First-principles data

crystal  case  method  remark  E(pre-reaction complex) − E(empty glass) − E(free molecule) [eV]
borophosphosilicate glass with three B and two P to 14 Si (modelled as Si28B6P4O75)  reaction P-O + H2S → P-SH + H-O of one molecule with one P-O bond, at one 1.58 Å bond picked for a low transition state, with the attacked P bonded to 4 O, and the leaving O to 1 P and 1 Si at an angle of 131° to the bond  rev-vdW-DF2 on r²SCAN+rVV10 geometries  not checked against measurements; the glass is a bond-switching model  -0.46
ZnSnO₃ glass  reaction Zn-O + H2O → Zn-OH + H-O of one molecule with one Zn-O bond, at one 1.98 Å bond picked for a low product, with the attacked Zn bonded to 5 O, and the leaving O to 2 Zn and 2 Sn at angles of 94°, 102° and 108° to the bond  r²SCAN+rVV10  not checked against measurements; a learned potential made the glass; the search is unsure in glasses with a metal  -0.60